Crystal & Symmetry & Case & Theory & Remark & Work function φ [eV] \\
\hline
Ni-Al compound Ni$_{3}$Al$_{2}$ & Fdd2 & (1 0 0) surface plane, d$_{slab}$ = 8.4 Å & DFT (PBEsol) & - & 4.82 \\
Ti-Pt compound TiPt & Pnma & (0 0 1) surface plane, d$_{slab}$ = 8.2 Å & DFT (PBEsol) & - & 4.03 \\
Ti2Ru3Ga & P-3m1 & (10-10) surface, 3.7 Å film & r²SCAN+SOC & - & 4.31 \\
MgNi$_{4}$P$_{2}$ (magnesium nickel phosphide) & R$\bar{3}$m & (11$\bar{2}$0) surface plane, d$_{slab}$ = 7.5 Å & DFT-LDA & - & 4.52 \\
Ti6CoCu5 & Cmm2 & (010) surface, 6.5 Å film & optPBE-vdW & - & 4.33 \\
Fe (iron) & - & slab model of the (0001) surface, approximately 8 Å thick, with Ag on the outermost Fe sites & HSE06 hybrid DFT & doubtful & 4.60 \\
Ba-Mg-Au compound BaMgAu & P4/nmm & (1 0 1) surface plane, d$_{slab}$ = 11.9 Å & vdW-DF3-opt1 & - & 3.50 \\
Pt-Ni-Ag compound Pt$_{2}$NiAg & - & slab model of the (11$\bar{2}$0) surface, approximately 8 Å thick, with Au on the outermost Ag sites & HSE06 hybrid DFT & doubtful & 4.74 \\
ScGeTe$_{3}$ & P2$_{1}$/m & two-dimensional crystal, 2 ML & DFT-LDA & - & 5.55 \\
MoRhP (molybdenum rhodium phosphide) & Pnma & (0 1 0) surface plane, d$_{slab}$ = 3.9 Å & r²SCAN+rVV10 & - & 4.48 \\
Ti$_{6}$In$_{2}$N (titanium indium nitride) & Fm$\bar{3}$m & (1 1 1) surface plane, d$_{slab}$ = 9.5 Å & r²SCAN+SOC & - & 4.57 \\
Ti-Pt-Cu-Al compound TiPt$_{2}$CuAl$_{2}$ & P2/m & (1 1 0) surface plane, d$_{slab}$ = 11.3 Å & HSE06 hybrid DFT & - & 4.43 \\
Mo-Al compound MoAl$_{2}$ & Cmcm & (0 0 1) surface plane, d$_{slab}$ = 11.0 Å & DFT (PBEsol) & - & 4.39 \\
Ge11C & C2 & (100) surface, 12.2 Å film & WC & - & 4.38 \\
Ta2N & P-31m & (11-20) surface, 7.9 Å film & r2SCAN meta-GGA & - & 3.92 \\
PdSnSe$_{2}$ (palladium tin selenide) & - & slab model of the (11$\bar{2}$0) surface, ~8 Å thick, indexed on the ordered crystal's axes, outermost Sn replaced by Pb & HSE06 hybrid DFT & - & 4.29 \\